r2SCAN ΔSCF run on monoclinic zirconium dioxide (P2_1/c), point defect F_i, charge -1, atom: F with 3 Zr at 2.18 to 2.44 Å and 6 O at 2.28 to 2.62 Å, part of the defect (remark: such values missed their lab check, which had only other elements) finished: core-level F 1s binding-energy shift (relative to F on O's site at charge +1) = -1.95 eV, initial-state part of the F 1s shift (relative to F on O's site at charge +1) = -1.76 eV, final-state (screening) part of the F 1s shift (relative to F on O's site at charge +1) = -0.19 eV
r²SCAN run on SiO2 on Si(001) (model 2), Si dangling bond (backed by three Si, a centre of the Pb family) near the interface, 1.2 Å into the Si from interface 2, total charge 0, reaction: Si• + H2 → Si-H + H (remark: one path at one site in one model; the released atom ends up bonded, not free; only H's modes are counted; the same calculation in HSE06 missed its lab check) finished: zero-point correction to the forward barrier (with hydrogen) = -0.085 eV, zero-point correction to the forward barrier (with deuterium) = -0.060 eV, zero-point correction to the reverse barrier (with hydrogen) = -0.098 eV, zero-point correction to the reverse barrier (with deuterium) = -0.069 eV, zero-point correction to the reaction energy (with hydrogen) = 0.012 eV, zero-point correction to the reaction energy (with deuterium) = 0.009 eV
HSE06 + transition-state theory with r2SCAN prefactors run on oxygen vacancy in amorphous mixed Ga–Zn oxide, metal ratio Ga:Zn = 5:1, 174-atom cell, configuration 7 (remark: a learned potential made the glass; not checked against measurements) finished: log10 of the defect's diffusivity in cm²/s (at 100 °C, Fermi level at the conduction band minimum, with trapping at charge 0) = -29.1, log10 of the defect's diffusivity in cm²/s (at 200 °C, Fermi level at the conduction band minimum, with trapping at charge 0) = -23.2, log10 of the defect's diffusivity in cm²/s (at 300 °C, Fermi level at the conduction band minimum, with trapping at charge 0) = -19.3, log10 of the defect's diffusivity in cm²/s (at 400 °C, Fermi level at the conduction band minimum, with trapping at charge 0) = -16.6
scalar-relativistic CCSD(T) run on isolated system of one neutral carbon atom and one neutral selenium atom, b = 0 trajectory on the lowest electronic state found, as a function of relative translational energy (remark: not checked against measurements) finished: distance of closest approach (at 1 eV) = 1.279 Å, distance of closest approach (at 3 eV) = 1.243 Å, distance of closest approach (at 10 eV) = 1.153 Å, distance of closest approach (at 30 eV) = 1.010 Å, distance of closest approach (at 100 eV) = 0.789 Å, distance of closest approach (at 300 eV) = 0.567 Å
transition-state theory on ωB97M-V//r2SCAN+rVV10 run on amorphous SiO2 with 4.1×10¹⁴ OH/cm², H2O adsorbed on a full inhibitor layer of benzotriazole (bound by benzotriazole + OH* → C6H4N3* + H2O; 2.1 per nm²), 1.45 nm² supercell, gas pressure 10 Pa (remark: r2SCAN+rVV10 missed its lab check on layers' densities and losses; one patch of a glass that a learned potential made; the slab has a lower form) finished: log10 of the equilibrium fractional coverage by the intact molecule, ignoring reactions (250 °C) = -6.4
optB88-vdW//rev-vdW-DF2 run on Hacac adsorbed on Ir(111), Hacac: acetylacetone (enol) (remark: the same calculation in rev-vdW-DF2 missed its lab check on binding energies) finished: harmonic free energy of adsorption at 10 Pa (200 °C) = 0.02 eV, harmonic free energy of adsorption at 10 Pa (300 °C) = 0.32 eV, harmonic free energy of adsorption at 10 Pa (400 °C) = 0.62 eV
RPBE run on isolated Rh adatom on Rh(111) carrying one Cl atom per four surface atoms (remark: not checked against measurements; a lower route may have been missed; the added element's arrangement is assumed) finished: hopping diffusion barrier in the easiest direction = 0.483 eV
r2SCAN+rVV10 run on one yttrium atom on an unsupported 1T-phase HfSe2 monolayer with one selenium vacancy on the upper side (remark: not checked against measurements; may not be converged; assumes that the spin changes freely) finished: barrier to pass through the sheet from where it lands (from above) = 2.39 eV, barrier to pass through the sheet from where it lands (from below) = 1.97 eV
transition-state theory on r2SCAN+rVV10 run on clean Si(001) 2×1, reaction AsH3(g) → AsH2* + H* (dissociative adsorption; AsH2 goes to the Si atom and H to the Sn atom) at the two atoms of one dimer (bare Si and bare Sn), A = 2.36 nm² per surface cell (remark: this method missed its lab check on barriers; a lower path may exist) finished: log10 of the rate of crossing the barrier in s⁻¹ (from the gas at 1 Torr, per free site, 400 °C) = 3.6, log10 of the rate of crossing the barrier in s⁻¹ (from the gas at 1 Torr, per free site, 600 °C) = 3.4, log10 of the rate of crossing the barrier in s⁻¹ (from the gas at 1 Torr, per free site, 800 °C) = 3.2, log10 of the rate of crossing the barrier in s⁻¹ (from the gas at 1 Torr, per free site, 1000 °C) = 3.2, log10 of the rate constant of crossing the barrier in s⁻¹ (from the adsorbed state, 400 °C) = 6.3, log10 of the rate constant of crossing the barrier in s⁻¹ (from the adsorbed state, 600 °C) = 7.8
rev-vdW-DF2 run on CH3N(CH2)CH2CH2N(CH3)CH3 on the Al/Ni-terminated (110) surface of NiAl (remark: this method missed its lab check) finished: formation energy (against CH4(g), NH3(g) and H2(g)) = 5.02 eV
PBEsol on HSE06 geometries run on HfO2 on the In-terminated (001) face of InAs, mean line of the regular Hf atoms inside the amorphous HfO2 in a stack (remark: one small model of the interface; the frozen core made Hf's shifts 21% too large in test molecules) finished: standard deviation over atoms of the initial-state Hf 4f shift = 0.32 eV
r2SCAN-D4//ωB97X-D3(BJ) run on the gas-phase ion-pair formation e⁻ + OsBr3 → OsBr2⁺ + Br⁻ + e⁻ (remark: not checked against measurements) finished: thermochemical threshold energy at 0 K = 8.37 eV
r2SCAN+rVV10 run on B2H6 on hydroxylated anatase TiO2(001) with 4.7 terminal OH per nm², molecular adsorbate, areal density 0.78 nm⁻² (remark: the real surface's reconstruction is left out) finished: shortest nonbonded distance from adsorbate H to surface H = 1.89 Å, largest change in B-H bond length on adsorption = 0.014 Å
optB88-vdW//PBE0-D3(BJ) run on gas-phase reaction SiCl(CH3)3 → Si(CH2)(CH3)2 + HCl (remark: the same calculation in ωB97M-V missed its lab check on main-group barriers; the saddle lies below the separated products) finished: activation enthalpy at 298 K (one step) = 278.1 kJ/mol
HSE06 run on rhombohedral yttrium oxyfluoride (R-3m), point defect Zn_Y (remark: this charge state isn't settled) finished: distance from the Zn atom to its nearest neighbour, O (charge +3) = 1.93 Å, displacement of the Zn atom from the lattice site (charge +3) = 0.71 Å, distance from the Zn atom to its nearest neighbour, O (charge +2) = 2.01 Å, displacement of the Zn atom from the lattice site (charge +2) = 0.65 Å, distance from the Zn atom to its nearest neighbour, O (charge +1) = 2.00 Å, displacement of the Zn atom from the lattice site (charge +1) = 0.49 Å
optB88-vdW//r2SCAN+rVV10 run on clean W(110) surface, reaction Hf(NMe2)4 → Hf(NMe2)3* + NMe2* (Hf(NMe2)4 = tetrakis(dimethylamido)hafnium) at a full inhibitor layer of thiophene (bound by thiophene → C4H4S*; 2.7 per nm²), A = 1.48 nm² per cell (remark: not checked against measurements) finished: transition-state energy (relative to the separated reactants) = 0.49 eV, activation barrier (from the adsorbed state) = 1.63 eV, shift of the transition-state energy by the inhibitor (inhibited less uninhibited surface, each at its best site) = 3.45 eV